[r²SCAN] Mn4GaSe8 in F-43m: volume per atom = 22.1 A^3/atom
[r²SCAN+U+rVV10] CrAmI₆ (chromium americium iodide) in C2/m: volume per atom = 40.5 A^3/atom
[r²SCAN] Ni₅Zn₂GaB₂ (nickel zinc gallium boride) in P4/mbm: volume per atom = 10.4 A^3/atom
[r²SCAN+U] K₂Ba₂NpO₆ (potassium barium neptunium oxide) in C2/m: volume per atom = 21.2 A^3/atom
[r²SCAN+U+rVV10] CaMn5Br12 in C2/m: volume per atom = 27.8 A^3/atom
[r²SCAN] Ni₈Ga₂P (nickel gallium phosphide) in Immm: volume per atom = 11.3 A^3/atom
[r²SCAN+U] NiGaAlO₄ (nickel gallium aluminum oxide) in Imma: volume per atom = 9.7 A^3/atom
[r²SCAN] SrPdSn intermetallic in C2/m: volume per atom = 26.7 A^3/atom